[r2SCAN] SrLa2Ag (space group P4mm, #99): formation enthalpy = -0.1 eV/atom
[r2SCAN] CaLaPd2As2 (space group P-3m1): formation enthalpy = -1.3 eV/atom